First-principles data

[r²SCAN+rVV10] bare InP(110), N atom (bonded to 3 H, and to In of the surface) of intact adsorbed NH3, coverage 0.68 per nm²: min. N-H bond distance = 1.01 Å, maximum bond distance r_max(N–H) = 1.02 Å, N(adsorbate)-In(surface) bond distance = 2.33 Å, height relative to the topmost heavy atom of the surface before adsorption = 1.2 Å
[r²SCAN+rVV10] GaN (101̄0) surface, bare before adsorption, with 8.1 × 10¹⁴ F atoms/cm² adsorbed, 0.99 nm² cell (remark: a rebuilt layer, which a real surface needn't reach; from a provisional projection): ICOHP_avg,before of retained Ga–N back bonds for surface Ga that ends up bonded to 1 added F = -6.15 eV, avg. ICOHP (Ga–N back bonds, intact), after modification, surface Ga bound to 1 added F = -6.09 eV
[optB88-vdW on rev-vdW-DF2 geometries] bare Ir(111), ordered monolayer of the amine C6H7N (R-NH2 → RNH2*, R = phenyl), 4.49 molecules per nm², 2 per cell (remark: not checked against measurements; noisy by about 0.05 eV): bare-surface work function Φ_0 = 5.77 eV
[r²SCAN+rVV10] hydroxylated (101) face of α-cristobalite SiO₂ with 4.9 OH nm⁻² present as single silanols, band of the Hf-O stretch of O bonded to Hf and Mg (one mode per cell) at the reacting site after the step Mg-O-H* + Hf(NMe2)4 → Mg-O-Hf(NMe2)3* + HNMe2 (earlier: MgCp2 binds at O-H and loses Cp as CpH, then H2O replaces the grafted group's Cp with OH, releasing CpH), 1.6 nm² cell (remark: not checked against measurements; the product may have lower forms): out-of-plane IR intensity per cell = 250 km/mol
[r²SCAN molecular dynamics] O/Al(110) at a coverage of 1.1 atoms/nm², recoil ejection of O from the surface, kick along the outward normal to the O atom, which has 3 O-Al bonds to the surface and is outermost, 0.90 nm² cell at 0 K, one trajectory after a recoil of 9.075 eV: restoring force F acting on the recoiling O atom at 64.16 fs = 0.52 eV/Å, restoring force F acting on the recoiling O atom at 82.97 fs = 0.24 eV/Å
[r²SCAN+rVV10] antipolar Pbca-ZrO₂ with 12.5% of the host cations replaced by aluminum and 3.12% of the oxygen sites left vacant to compensate, clamped to the polar phase's (001) plane at 0% biaxial strain, in its own lowest orientation, one quasi-random Zr28Al4O62 cell: effective coordination number of Al = 5.0, average length of bonds to Al = 1.900 Å, effective coordination number of Zr = 6.6, average length of bonds to Zr = 2.141 Å, effective coordination number of O = 3.2, average length of bonds to O = 2.102 Å
[r²SCAN ΔSCF] a-InGaZnO₄ (cooling rate 3 K/ps), Ga atom (neighbours O at 1.80, 1.83 and 1.83 Å; H at 1.70 Å; nearest metal Zn at 3.16 Å; 1.7 Å from the defect) at an O vacancy holding one H (charge +1; as H on metal; the missing O was bonded to 1 In, 1 Ga and 1 Zn; nearest metals Ga at 1.9 Å, Zn at 1.9 Å, In at 2.2 Å, Ga at 3.5 Å and Ga at 3.5 Å) (remark: not checked against measurements; a learned potential made the glass; without the cell's charged background, about 0.2 eV higher per unit of positive charge): ΔE_B(Ga 2p) with respect to the pristine-film Ga average = 0.62 eV
[RPBE on r²SCAN geometries] V2AlC (space group P63/mmc), Ni migration by the vacancy mechanism, on Al's site, paired with a vacancy of Al (remark: not checked against measurements): solute–vacancy binding energy (positive = attractive) = -0.11 eV
[TASK] an O vacancy with 2 N in place of 2 O beside it near the interface of orthorhombic Hf0.5Zr0.5O2(100) on amorphous Al2O3, 0.7 Å into the amorphous Al2O3 from interface 1 (remark: one site in one model; the same calculation in HSE06 missed its lab check): ε(+2/0) above the valence band of orthorhombic-phase Hf₀.₅Zr₀.₅O₂ = 1.78 eV, ε(0/-1) above the valence band of orthorhombic-phase Hf₀.₅Zr₀.₅O₂ = 5.01 eV
[r²SCAN ΔSCF on r²SCAN+rVV10 geometries] HfO₂(1̄11) (monoclinic, fluorinated, F coverage 18.3 nm⁻²), surface Hf atom (bonded to 5 F and 2 O, and to Cl of the adsorbate; 1.1 Å below the adsorbate-free surface's top heavy atom) beside intact adsorbed AlCl3, coverage 0.76 per nm² (remark: its lab check passed, but had no case like this; the surface is metastable, as it has a lower form; a bond of the surface opens; less sure, as electrons probably drifted into a level that the hole pulls down; less sure for a transition metal in a compound): Hf 4f7/2 binding energy shift relative to the substrate peak = 2.09 eV, Hf 4f7/2 core-level shift from the substrate line (final-state part only) = 0.28 eV
[DFT-PBEsol] Nb (space group Im-3m), Cr on Nb's site at the 1/2⟨111⟩ screw dislocation, Burgers vector 1/2⟨111⟩, line along ⟨111⟩, one defect per 8.5 Å of line: bulk value of the shortest Cr bond length = 2.75 Å, Löwdin atomic charge on Cr (bulk) = 0.34 e
[HSE06 ΔSCF on r²SCAN geometries] hexagonal La2O3 (space group P-3m1), Sr on La's site next to interstitial H, charge 0, atom: Sr with 7 O at 2.35 to 2.97 Å and 1 H at 2.36 Å, part of the defect (remark: such values missed their lab check, which had only other elements): ΔE_B(Sr 3d) relative to Sr_La (q = -1) = 0.12 eV
[r²SCAN+rVV10] surface-fluorinated bixbyite In₂O₃(111) (F coverage: 3.4 atoms/nm²), ligand transfer F* + AlCl(CH3)2 → CH3* + AlFCl(CH3), which hands CH3 to a top In atom (originally bonded to 3 O and 3 F; already with 2 CH3 in place of as many F; already 2.7 Å from its original site), 1.78 nm² cell: transition-state Bader charge of the reacting F atom = -0.86 e, transition-state Bader charge of the reacting Al atom = 2.48 e, transition-state Bader charge of the reacting C atom = -0.60 e
[rev-vdW-DF2] Al(C2H5)2(EtCp) adsorbed on Al-terminated Ni2Al3(10-11) (remark: an adsorbate's ring lies on the surface, and has nearly left its metal): change in zero-point energy upon adsorption = -0.06 eV, net charge of the adsorbed species by Bader analysis = -1.82 e, adsorbate-induced work function change, one adsorbate per 1.93 nm² = -0.14 eV, highest-frequency harmonic mode of the adsorbate = 3071 cm^-1
[r²SCAN molecular dynamics] H-passivated Si(111) (one H per top-layer Si) after substitution of Br for H at 7.8 nm⁻², recoil ejection of SiBr from the surface, kick along the outward normal to the group SiBr as a whole, which has 3 Si-Si bonds to the surface and whose Si lies 2.23 Å below the highest atom, 1.15 nm² cell at 0 K, one trajectory after a recoil of 16.16 eV: pull-back force on SiBr at 9.69 fs = 3.10 eV/Å, pull-back force on SiBr at 19.92 fs = 4.36 eV/Å, pull-back force on SiBr at 30.5 fs = 3.79 eV/Å, pull-back force on SiBr at 41.6 fs = 2.43 eV/Å, pull-back force on SiBr at 55.24 fs = 1.70 eV/Å, pull-back force on SiBr at 67.69 fs = 1.61 eV/Å
[hybrid DFT (HSE06)] 4H-SiC, Hg incorporated on the Si sublattice, 4H polytype, charge -1, spin 1/2, on the hexagonal site of Si, about C1 symmetry, nucleus: Si with 4 C at 1.84 to 1.90 Å, 1.84 Å from the atom with the most spin, mean of 2 alike (remark: the isotropic part lacks core polarization): isotropic hyperfine constant a(²⁹Si) = 20.9 MHz, A_dip(²⁹Si) (A∥ = A_iso + 2A_dip) = -0.24 MHz
[PBE0-D3(BJ)/SMD//B3LYP-D4 with no outer waters] complex formation equilibrium H₄SiO₄ + [Zr(H₃SiO₄)(OH)(H₂O)₆]²⁺ ⇌ [Zr(H₃SiO₄)₂(H₂O)₆]²⁺ + H₂O in aqueous medium, ligand, in any protonation state: silicate (remark: not checked against measurements, and ωB97M-V/SMD's mean absolute error on binding constants is 9.3 log units): log K at 25 °C = 3.6
[DFT (r2SCAN)] amorphous In-Zn mixed oxide with a molar In-to-Zn ratio of 2:1, O atom (bonded to 2 In and 2 Zn; 2.90 Å from the defect) at an O vacancy holding two H (charge 0; as two H on metals; the missing O was bonded to 2 In and 2 Zn; nearest metals Zn at 2.1 Å, In at 2.3 Å, In at 2.5 Å, In at 3.0 Å and Zn at 3.3 Å) (remark: such values missed their lab check; a learned potential made the glass; includes a lasting rearrangement of the glass; the sign means little, as η is near 1): electric quadrupole coupling constant C_Q of the O-17 nucleus = 1.39 MHz, η_Q = 0.92
[TASK] Al-site In near the a-Al₂O₃/a-In₃GaZn₂O₈ interface, 4.5 Å into the amorphous Al2O3 from interface 2, at a site bonded to 5 O (remark: one site in one model; shallow levels aren't counted): Fermi-level-independent charge state in the band gap of amorphous In₃GaZn₂O₈ = 0.00 e
[DD-PBE0 on HSE06 geometries] monoclinic ZrO₂ (space group No. 14), pair made of Ga incorporated on the Zr sublattice and an O monovacancy, charge 0, spin 1/2, on the O site with 3 Zr at a mean 2.09 Å, about C1 symmetry (remark: this charge is never the stable one): total spin population on the Ga atoms = 0.11 electrons, total spin population on the O atoms = 0.34 electrons, total spin population on the Zr atoms = 0.55 electrons
[optB88-vdW//rev-vdW-DF2] SiHCl₃(ads) on Rh(100) (remark: the same calculation in rev-vdW-DF2 missed its lab check on binding energies; some starts fell apart, so it may be short-lived): Gibbs free energy change on adsorption (harmonic) at 200 °C and 10 Pa = 0.49 eV, Gibbs free energy change on adsorption (harmonic) at 300 °C and 10 Pa = 0.73 eV, Gibbs free energy change on adsorption (harmonic) at 400 °C and 10 Pa = 0.96 eV
[HSE06-D3(BJ)//r²SCAN+rVV10] Si(001)-2×1 surface terminated by a top layer of Ge, otherwise free of adsorbates, reaction BCl* → B* + Cl* (decomposition of an adsorbed fragment; the group's Cl moves to a surface Ge atom that is two bonds from its site) bridging the two atoms of one dimer (Ge and Ge), 2.36 nm² cell (remark: not checked against measurements; the reference surface isn't in its lowest form): reaction energy (to the product, at the best site found) = 0.15 eV
[r²SCAN+rVV10//rev-vdW-DF2] reaction Al(N(CH3)2)(Me-amd)* → Al(N(CH3)2)* + Me-amd* on Al/Cu-terminated θ-CuAl2(101), Me-amd: N,N'-dimethylacetamidinate (remark: the same calculation in rev-vdW-DF2 missed its lab check; the saddle has no imaginary mode on a rigid slab): E_TS − E_IS, with the adsorbed reactant as initial state = 1.23 eV
[RPBE//rev-vdW-DF2] SiH₂I₂* → SiH₂I* + I* on the Si-terminated MnP-type RhSi(011) surface (b < a < c setting) with 12.6 Si nm⁻² preadsorbed, 1.58 nm² cell (remark: the search may have missed a lower arrangement of the layer; the reactant is unbound in this method, so this means little): E_TS − E_IS, with the adsorbed reactant as initial state = 0.27 eV